First-principles data

compound & case & functional & ionisation energy [eV] \\
\hline
Sb$_4$STe$_5$ & 2D sheet & r²SCAN & 5.0 \\